DFT results

With r2SCAN meta-GGA, we obtain for K3In3RuO8 (No. 166) an electron DOS effective mass of 10 m_0, an effective conduction band density of states (300 K) of 7.9e+20 cm⁻³, a gap to the next-higher conduction band in the same spin channel of 0.00 eV, a spin splitting between the conduction band edges of 1.11 eV, an effective mass of a hole (m*h) of 9.7 m_0 and a hole DOS effective mass of 11 m_0.
Calculations on RbPuVS4 (No. 11) with r2SCAN+rVV10 yield an electron DOS effective mass of 4.5 m_0, an effective conduction band density of states (300 K) of 2.4e+20 cm⁻³, a gap to the next-higher conduction band in the same spin channel of 0.00 eV, a spin splitting between the conduction band edges of 0.75 eV, an effective mass of a hole (m*h) of 10 m_0 and a hole DOS effective mass of 7.9 m_0.
With r2SCAN+U, we obtain for Ce3CmZr4O14 (No. 166) an electron DOS effective mass of 0.50 m_0, an effective conduction band density of states (300 K) of 8.8e+18 cm⁻³, a gap to the next-higher conduction band in the same spin channel of 0.33 eV, a spin splitting between the conduction band edges of 0.09 eV, a hole DOS effective mass of 19 m_0 and an effective DOS Nv (T = 300 K) of 2.1e+21 cm⁻³.
Calculations on Cs5KH6 (C2/m) with r2SCAN+rVV10 yield an electron DOS effective mass of 0.72 m_0, an effective conduction band density of states (300 K) of 1.5e+19 cm⁻³, an energy of the next conduction band above the lowest one of 0.74 eV, an effective mass of a hole (m*h) of 0.89 m_0, a hole DOS effective mass of 1.9 m_0 and an effective DOS Nv (T = 300 K) of 6.5e+19 cm⁻³.
Calculations on SrCrF4 (No. 140) with r2SCAN+U yield an electron DOS effective mass of 1.2 m_0, an effective conduction band density of states (300 K) of 3.3e+19 cm⁻³, a gap to the next-higher conduction band in the same spin channel of 0.23 eV, a spin splitting between the conduction band edges of 0.05 eV, an effective mass of a hole (m*h) of 29 m_0 and a hole DOS effective mass of 17 m_0.
With r2SCAN+rVV10, we obtain for NaCa2Cl5 (No. 63) an electron DOS effective mass of 0.48 m_0, an effective conduction band density of states (300 K) of 8.3e+18 cm⁻³, an energy of the next conduction band above the lowest one of 0.35 eV, an effective mass of a hole (m*h) of 1.9 m_0, a hole DOS effective mass of 5.6 m_0 and an effective DOS Nv (T = 300 K) of 3.3e+20 cm⁻³.
With r2SCAN meta-GGA, we obtain for BiRhO3 (No. 12) an electron DOS effective mass of 1.7 m_0, an effective conduction band density of states (300 K) of 5.4e+19 cm⁻³, an energy of the next conduction band above the lowest one of 0.06 eV, an effective mass of a hole (m*h) of 1.2 m_0, a hole DOS effective mass of 3.8 m_0 and an effective DOS Nv (T = 300 K) of 1.9e+20 cm⁻³.
With r2SCAN meta-GGA, we obtain for AlB12C2 (No. 8) an electron DOS effective mass of 1.6 m_0, an effective conduction band density of states (300 K) of 5.2e+19 cm⁻³, a gap to the next-higher conduction band in the same spin channel of 1.82 eV, an effective mass of a hole (m*h) of 0.55 m_0, a hole DOS effective mass of 1.1 m_0 and an effective DOS Nv (T = 300 K) of 2.9e+19 cm⁻³.
With r2SCAN+rVV10, we obtain for CsAgCaBr4 (No. 11) an electron DOS effective mass of 0.39 m_0, an effective conduction band density of states (300 K) of 6.1e+18 cm⁻³, an energy of the next conduction band above the lowest one of 1.18 eV, an effective mass of a hole (m*h) of 1.9 m_0, a hole DOS effective mass of 5.1 m_0 and an effective DOS Nv (T = 300 K) of 2.9e+20 cm⁻³.
With r2SCAN+rVV10, we obtain for RbKEu2As2 (P4mm) an electron DOS effective mass of 0.48 m_0, an effective conduction band density of states (300 K) of 8.3e+18 cm⁻³, a gap to the next-higher conduction band in the same spin channel of 0.19 eV, a spin splitting between the conduction band edges of 0.12 eV, an effective mass of a hole (m*h) of 34 m_0 and a hole DOS effective mass of 33 m_0.
Calculations on Ba2Zr6BBr17 (No. 87) with r2SCAN+rVV10 yield an electron DOS effective mass of 3.1 m_0, an effective conduction band density of states (300 K) of 1.4e+20 cm⁻³, an energy of the next conduction band above the lowest one of 0.88 eV, an effective mass of a hole (m*h) of 2.5 m_0, a hole DOS effective mass of 12 m_0 and an effective DOS Nv (T = 300 K) of 1e+21 cm⁻³.
Calculations on bismuth titanate (No. 9) with r2SCAN meta-GGA yield an electron DOS effective mass of 1.8 m_0, an effective conduction band density of states (300 K) of 6e+19 cm⁻³, an energy of the next conduction band above the lowest one of 0.14 eV, an effective mass of a hole (m*h) of 4.9 m_0, a hole DOS effective mass of 6.1 m_0 and an effective DOS Nv (T = 300 K) of 3.8e+20 cm⁻³.
Calculations on CsIn7S9 (No. 59) with r2SCAN+rVV10 yield an electron DOS effective mass of 0.55 m_0, an effective conduction band density of states (300 K) of 1e+19 cm⁻³, an energy of the next conduction band above the lowest one of 0.05 eV, an effective mass of a hole (m*h) of 2.6 m_0, a hole DOS effective mass of 3.6 m_0 and an effective DOS Nv (T = 300 K) of 1.7e+20 cm⁻³.
With r2SCAN+rVV10, we obtain for CsKMgCl4 (No. 11) an electron DOS effective mass of 0.42 m_0, an effective conduction band density of states (300 K) of 6.8e+18 cm⁻³, an energy of the next conduction band above the lowest one of 1.46 eV, an effective mass of a hole (m*h) of 2.3 m_0, a hole DOS effective mass of 6.0 m_0 and an effective DOS Nv (T = 300 K) of 3.7e+20 cm⁻³.
With r2SCAN meta-GGA, we obtain for Ca6N3Br2F (No. 164) an electron DOS effective mass of 0.65 m_0, an effective conduction band density of states (300 K) of 1.3e+19 cm⁻³, an energy of the next conduction band above the lowest one of 0.97 eV, an effective mass of a hole (m*h) of 6.2 m_0, a hole DOS effective mass of 24 m_0 and an effective DOS Nv (T = 300 K) of 2.9e+21 cm⁻³.
With r2SCAN meta-GGA, we obtain for Sr2NpTiO6 (No. 12) an electron DOS effective mass of 3.8 m_0, an effective conduction band density of states (300 K) of 1.9e+20 cm⁻³, a gap to the next-higher conduction band in the same spin channel of 0.04 eV, an effective mass of a hole (m*h) of 9.5 m_0, a hole DOS effective mass of 14 m_0 and an effective DOS Nv (T = 300 K) of 1.3e+21 cm⁻³.
With r2SCAN+rVV10, we obtain for Rb4Ce3DyS8 (No. 166) an electron DOS effective mass of 0.74 m_0, an effective conduction band density of states (300 K) of 1.6e+19 cm⁻³, a gap to the next-higher conduction band in the same spin channel of 0.01 eV, a spin splitting between the conduction band edges of 0.04 eV, a hole DOS effective mass of 18 m_0 and an effective DOS Nv (T = 300 K) of 1.9e+21 cm⁻³.
With r2SCAN meta-GGA, we obtain for Cd5(PO4)3Cl (No. 176) an electron DOS effective mass of 0.36 m_0, an effective conduction band density of states (300 K) of 5.5e+18 cm⁻³, an energy of the next conduction band above the lowest one of 2.13 eV, an effective mass of a hole (m*h) of 1.5 m_0, a hole DOS effective mass of 6.0 m_0 and an effective DOS Nv (T = 300 K) of 3.6e+20 cm⁻³.
With r2SCAN+U+rVV10, we obtain for CsCrVCl6 (No. 149) an electron DOS effective mass of 15 m_0, an effective conduction band density of states (300 K) of 1.5e+21 cm⁻³, a gap to the next-higher conduction band in the same spin channel of 0.00 eV, a spin splitting between the conduction band edges of 1.37 eV, an effective mass of a hole (m*h) of 49 m_0 and a hole DOS effective mass of 16 m_0.
With r2SCAN+U, we obtain for AcCrRuO6 (C2) an electron DOS effective mass of 7.5 m_0, an effective conduction band density of states (300 K) of 5.2e+20 cm⁻³, a gap to the next-higher conduction band in the same spin channel of 0.47 eV, an effective mass of a hole (m*h) of 2.4 m_0, a hole DOS effective mass of 2.3 m_0 and an effective DOS Nv (T = 300 K) of 8.6e+19 cm⁻³.
Calculations on dolomite-type SrSn(BO3)2 with r2SCAN meta-GGA yield an electron DOS effective mass of 0.67 m_0, an effective conduction band density of states (300 K) of 1.4e+19 cm⁻³, an energy of the next conduction band above the lowest one of 2.62 eV, an effective mass of a hole (m*h) of 3.8 m_0, a hole DOS effective mass of 9.1 m_0 and an effective DOS Nv (T = 300 K) of 6.8e+20 cm⁻³.
With r2SCAN+U, we obtain for CoMnO4 (P-1) an electron DOS effective mass of 0.50 m_0, an effective conduction band density of states (300 K) of 8.8e+18 cm⁻³, a gap to the next-higher conduction band in the same spin channel of 0.30 eV, an effective mass of a hole (m*h) of 2.6 m_0, a hole DOS effective mass of 3.1 m_0 and an effective DOS Nv (T = 300 K) of 1.4e+20 cm⁻³.
With r2SCAN+rVV10, we obtain for RbK3Np2Se6 (No. 12) an electron DOS effective mass of 17 m_0, an effective conduction band density of states (300 K) of 1.7e+21 cm⁻³, a gap to the next-higher conduction band in the same spin channel of 0.09 eV, an effective mass of a hole (m*h) of 1.9 m_0, a hole DOS effective mass of 2.5 m_0 and an effective DOS Nv (T = 300 K) of 1e+20 cm⁻³.
Calculations on C8H7ClN2 (No. 15) with r2SCAN+rVV10 yield an electron DOS effective mass of 6.1 m_0, an effective conduction band density of states (300 K) of 3.8e+20 cm⁻³, an energy of the next conduction band above the lowest one of 0.00 eV, an effective mass of a hole (m*h) of 4.9 m_0, a hole DOS effective mass of 5.8 m_0 and an effective DOS Nv (T = 300 K) of 3.5e+20 cm⁻³.
With r2SCAN meta-GGA, we obtain for 54R-zinc sulfide an electron DOS effective mass of 0.20 m_0, an effective conduction band density of states (300 K) of 2.3e+18 cm⁻³, an energy of the next conduction band above the lowest one of 0.00 eV, an effective mass of a hole (m*h) of 1.3 m_0, a hole DOS effective mass of 1.9 m_0 and an effective DOS Nv (T = 300 K) of 6.6e+19 cm⁻³. Experiment gives ZnS (phase not stated) a hole mass of 0.58 m_e.
With r2SCAN meta-GGA, we obtain for TlSr2YCu2O7 (P4/mmm) an electron DOS effective mass of 3.0 m_0, an effective conduction band density of states (300 K) of 1.3e+20 cm⁻³, a gap to the next-higher conduction band in the same spin channel of 0.00 eV, an effective mass of a hole (m*h) of 0.56 m_0, a hole DOS effective mass of 3.1 m_0 and an effective DOS Nv (T = 300 K) of 1.4e+20 cm⁻³.
With r2SCAN+rVV10, we obtain for BaSrPI (No. 160) an electron DOS effective mass of 1.1 m_0, an effective conduction band density of states (300 K) of 3e+19 cm⁻³, an energy of the next conduction band above the lowest one of 1.74 eV, an effective mass of a hole (m*h) of 4.5 m_0, a hole DOS effective mass of 15 m_0 and an effective DOS Nv (T = 300 K) of 1.5e+21 cm⁻³.
With r2SCAN meta-GGA, we obtain for Ca2ScPuN4 (No. 10) an electron DOS effective mass of 2.4 m_0, an effective conduction band density of states (300 K) of 9e+19 cm⁻³, a gap to the next-higher conduction band in the same spin channel of 0.05 eV, an effective mass of a hole (m*h) of 1.2 m_0, a hole DOS effective mass of 1.8 m_0 and an effective DOS Nv (T = 300 K) of 5.9e+19 cm⁻³.
With r2SCAN+rVV10, we obtain for Rb2CeSm2Se6 (No. 12) an electron DOS effective mass of 32 m_0, an effective conduction band density of states (300 K) of 4.6e+21 cm⁻³, an energy of the next conduction band above the lowest one of 0.15 eV, an effective mass of a hole (m*h) of 1.5 m_0, a hole DOS effective mass of 3.6 m_0 and an effective DOS Nv (T = 300 K) of 1.7e+20 cm⁻³.
With r2SCAN+rVV10, we obtain for Sr6TeSe2S3 (C2/m) an electron DOS effective mass of 0.94 m_0, an effective conduction band density of states (300 K) of 2.3e+19 cm⁻³, an energy of the next conduction band above the lowest one of 0.62 eV, an effective mass of a hole (m*h) of 0.68 m_0, a hole DOS effective mass of 0.93 m_0 and an effective DOS Nv (T = 300 K) of 2.3e+19 cm⁻³.
With r2SCAN meta-GGA, we obtain for Na3Sr2TaS6 (No. 12) an electron DOS effective mass of 2.0 m_0, an effective conduction band density of states (300 K) of 7e+19 cm⁻³, an energy of the next conduction band above the lowest one of 0.16 eV, an effective mass of a hole (m*h) of 1.6 m_0, a hole DOS effective mass of 4.7 m_0 and an effective DOS Nv (T = 300 K) of 2.5e+20 cm⁻³.
Calculations on yttrium metaphosphate (No. 9) with r2SCAN meta-GGA yield an electron DOS effective mass of 0.56 m_0, an effective conduction band density of states (300 K) of 1.1e+19 cm⁻³, an energy of the next conduction band above the lowest one of 0.65 eV, an effective mass of a hole (m*h) of 8.3 m_0, a hole DOS effective mass of 11 m_0 and an effective DOS Nv (T = 300 K) of 8.7e+20 cm⁻³.